Computed values

We ran DFT (PBEsol) on ScNbO₄ (C2/m) and found that its G_H is 51.54 GPa, its polycrystalline Young's modulus (Hill) is 140.0 GPa, its relative energy E_rel (reference: P2/c structure) is 13.06 meV atom⁻¹, its Poisson's ratio (Voigt–Reuss–Hill average) is 0.358 and its polycrystalline longitudinal elastic wave velocity v_l is 7.540 km s⁻¹.

When AuCu₅In₂ (I4/mmm) is calculated with MACE-MPA-0 (machine-learned potential), the G_H is 36.74 GPa, the polycrystalline Young's modulus (Hill) is 99.29 GPa, the elastic stiffness c11 is 162.6 GPa, the elastic stiffness c12 is 74.86 GPa, the elastic stiffness c13 is 98.10 GPa and the elastic stiffness c33 is 132.8 GPa.

We ran PET-OMat-S (machine-learned potential) on Ag2ZnSnSTe3 (Cm) and found that its G_H is 14.14 GPa, its polycrystalline Young's modulus (Hill) is 38.05 GPa, its Poisson's ratio (Voigt–Reuss–Hill average) is 0.345, its polycrystalline longitudinal elastic wave velocity v_l is 3.284 km s⁻¹, its polycrystalline transverse sound velocity is 1.596 km s⁻¹ and its Debye temperature from elastic constants is 171.0 K.

When BaCaMo₂O₈ (I4̄) is calculated with DFT (PBEsol), the G_H is 27.59 GPa, the polycrystalline Young's modulus (Hill) is 73.15 GPa, the maximum phonon frequency at Γ (simulation cell) is 885.1 cm-1, the CaMoO₄–BaMoO₄ mixing energy (I41/a endmembers as reference) is 29.81 meV atom⁻¹, the Poisson's ratio (Voigt–Reuss–Hill average) is 0.326 and the polycrystalline longitudinal elastic wave velocity v_l is 4.759 km s⁻¹.

When ordered In₀.₆Ga₀.₄Sb (R3m) is calculated with PET-OMAD-S (machine-learned potential), the G_H is 21.60 GPa, the polycrystalline Young's modulus (Hill) is 55.62 GPa, the elastic stiffness c11 is 75.18 GPa, the elastic stiffness c12 is 27.49 GPa, the elastic stiffness c13 is 26.22 GPa and the elastic stiffness c33 is 82.54 GPa.

We ran HSE06 hybrid DFT on ScZrMn4 (F-43m) (remark: doubtful) and found that its G_H is 43.49 GPa, its polycrystalline Young's modulus (Hill) is 108.4 GPa, its elastic stiffness c11 is 125.1 GPa, its elastic stiffness c12 is 44.00 GPa, its elastic stiffness c44 is 45.59 GPa and its Poisson's ratio (Voigt–Reuss–Hill average) is 0.246.

When Ni₅AuSn₂ (Amm2) is calculated with MACE-MPA-0 (machine-learned potential), the G_H is 47.00 GPa, the polycrystalline Young's modulus (Hill) is 127.5 GPa, the Poisson's ratio (Voigt–Reuss–Hill average) is 0.356, the polycrystalline longitudinal elastic wave velocity v_l is 4.408 km s⁻¹, the polycrystalline transverse sound velocity is 2.083 km s⁻¹ and the Debye temperature from elastic constants is 289.9 K.

We ran PET-MAD-S 1.6 (machine-learned potential) on Ta₂MoZn (P4/mmm) and found that its G_H is 70.96 GPa, its polycrystalline Young's modulus (Hill) is 188.1 GPa, its elastic stiffness c11 is 248.8 GPa, its elastic stiffness c12 is 146.7 GPa, its elastic stiffness c13 is 142.4 GPa and its elastic stiffness c33 is 257.2 GPa.

We ran HSE12s on Mg₃SnTe₄ (P4/mmm) and found that its G_H is 30.38 GPa, its polycrystalline Young's modulus (Hill) is 75.47 GPa, its elastic stiffness c11 is 83.80 GPa, its elastic stiffness c12 is 37.35 GPa, its elastic stiffness c13 is 23.00 GPa and its elastic stiffness c33 is 105.0 GPa.

When ordered Sr₀.₅Ba₀.₅Br (R3̄m) is calculated with MACE-MPA-0 (machine-learned potential) (remark: doubtful: it relaxed to a cell whose proportions differ from the given one's by over 8%), the G_H is 2.39 GPa, the polycrystalline Young's modulus (Hill) is 6.61 GPa, the elastic stiffness c11 is 12.03 GPa, the elastic stiffness c12 is 5.05 GPa, the elastic stiffness c13 is 8.54 GPa and the elastic stiffness c33 is 26.72 GPa.

When In2GaAlAs4 (P-4m2) is calculated with PET-OMAD-S (machine-learned potential), the G_H is 28.72 GPa, the polycrystalline Young's modulus (Hill) is 74.16 GPa, the elastic stiffness c11 is 105.9 GPa, the elastic stiffness c12 is 24.98 GPa, the elastic stiffness c13 is 46.40 GPa and the elastic stiffness c33 is 84.86 GPa.

When In4AlN5 (R3m) is calculated with DFT (PBEsol), the G_H is 57.82 GPa, the polycrystalline Young's modulus (Hill) is 153.1 GPa, the elastic stiffness c11 is 235.4 GPa, the elastic stiffness c12 is 101.6 GPa, the elastic stiffness c13 is 87.26 GPa and the elastic stiffness c33 is 282.0 GPa.

We ran DFT (PBEsol) on Ca₃ZnO₄ (Pm) and found that its G_H is 30.84 GPa, its polycrystalline Young's modulus (Hill) is 83.36 GPa, its Poisson's ratio (Voigt–Reuss–Hill average) is 0.351, its polycrystalline longitudinal elastic wave velocity v_l is 6.230 km s⁻¹ and its polycrystalline transverse sound velocity is 2.983 km s⁻¹.

We ran PET-MAD-S 1.6 (machine-learned potential) on Ti₃Mo₃SnGe (R3) and found that its G_H is 86.94 GPa, its polycrystalline Young's modulus (Hill) is 219.9 GPa, its elastic stiffness c11 is 270.0 GPa, its elastic stiffness c12 is 102.1 GPa, its elastic stiffness c13 is 96.81 GPa and its elastic stiffness c33 is 271.2 GPa.

When CuGa₃As₂Se₂ (P4̄m2) is calculated with PET-MAD-S 1.6 (machine-learned potential), the G_H is 34.02 GPa, the polycrystalline Young's modulus (Hill) is 86.51 GPa, the elastic stiffness c11 is 115.7 GPa, the elastic stiffness c12 is 24.80 GPa, the elastic stiffness c13 is 48.29 GPa and the elastic stiffness c33 is 93.67 GPa.

We ran DFT (PBEsol) on ordered Al₀.₅In₀.₅N (Pmc2₁) and found that its G_H is 79.69 GPa, its polycrystalline Young's modulus (Hill) is 206.1 GPa, its Poisson's ratio (Voigt–Reuss–Hill average) is 0.293, its estimated Vickers hardness (empirical correlation) is 12.03 GPa and its polycrystalline longitudinal elastic wave velocity v_l is 7.017 km s⁻¹.